Calculated properties

| Compound | Symmetry | Method | Remark | Result |
|---|---|---|---|---|
| RbPm(SeO4)2 | P-3 | r2SCAN | 4f levels left out | energy above hull 0.0 meV/atom; density 3.85 g/cm³ |
| CaCeBr6 | C2/m | r2SCAN+rVV10 | - | hole mass (at 3° from [10−1]) 1.6 m_e; hole mass (at 3° from [101]) 3.9 m_e; hole mass (along b) 5.9 m_e |
| Y3Rh3Zn | Cmcm | r2SCAN | - | absorption of a small sphere in water (400 to 700 nm) 15 μm²/μm³; absorption of a small sphere in water (700 to 1350 nm) 5.2 μm²/μm³ |
| Zr3PbK2O8 | R3m | r2SCAN | - | nearest neighbours (Zr–O) 2.04 Å; nearest neighbours (Pb–O) 2.24 Å; nearest neighbours (K–O) 2.57 Å |
| PuGd2O6 | Immm | r2SCAN+U | - | nearest neighbours (Pu–O) 2.14 Å; nearest neighbours (Gd–O) 2.32 Å |
| GaFeCu2 | P4/mmm | r2SCAN | - | mean Bader basin volume (Cu) 12.1 Å³; mean Bader basin volume (Fe) 11.7 Å³; mean Bader basin volume (Ga) 12.8 Å³ |
| C6H10N20O6 | P-1 | r2SCAN+rVV10 shifted to the HSE06 gap | - | refractive index at 589 nm (at 31° from c) 1.60; refractive index at 589 nm (at 38° from a) 1.86; refractive index at 589 nm (at 30° from b) 2.32 |
| ZnAu2Ag6 | C2/m | r2SCAN | - | reflectance (450 nm) 71 %; reflectance (550 nm) 83 %; reflectance (633 nm) 88 %; reflectance (650 nm) 88 % |
| Ru2MnTi | P4/mmm | r2SCAN | - | formation energy -0.45 eV per atom |
| Zr4GaC2Sb | P-6m2 | r2SCAN | - | colour CIELAB (L*) 75; colour CIELAB (a*) 3; colour CIELAB (b*) 6; colour CIELAB (C*) 7 |
| AlZr6Mg | P4/mmm | r2SCAN | - | theoretical band gap 0.00 eV |
| V2MnLi2S6 | C2/m | r2SCAN | - | formation energy -1.20 eV per atom |